Calculated properties

With rev-vdW-DF2, we obtain for Rh-substituted tetragonal MoSi$_{2}$(112) (Si-terminated, one Si → Rh, site depth 4.4 Å) (remark: this method missed its lab check on pure metals) a formation energy of substitutional Rh on the Si site (referenced to the elemental solids) of 2.34 eV.
With r2SCAN+rVV10 on rescaled rev-vdW-DF2 geometries, we obtain for a single F_Rh defect on a site 4.5 Å under the stepped (211) surface of Rh (remark: the same calculation in rev-vdW-DF2 missed its lab check on pure metals; the slab may have a lower magnetic state) a reaction energy for substituting F for Rh, consuming HF(g) and yielding ½ H$_{2}$(g) and Rh(s) of 3.54 eV.
Calculations on B in place of one Si atom 5.1 Å below the Si-terminated C49-TiSi2(021) surface (axes a < c < b) with RPBE on rescaled rev-vdW-DF2 geometries (remark: the same calculation in rev-vdW-DF2 missed its lab check on pure metals; the real surface would probably be partly covered by its own adatoms) yield a substitution energy of B for Si (B referenced to gas-phase BH$_{3}$ minus 3/2 H$_{2}$, Si to solid Si) of 0.51 eV.
Calculations on substitutional F at a site 2.5 Å below the Cu(110) surface with BEEF-vdW on rescaled rev-vdW-DF2 geometries (remark: the same calculation in rev-vdW-DF2 missed its lab check on pure metals) yield a reaction energy for substituting F for Cu, consuming HF(g) and yielding ½ H$_{2}$(g) and Cu(s) of 1.59 eV and a ΔE$_{seg}$ (this site minus the equivalent site at 3.7 Å depth) of -0.11 eV.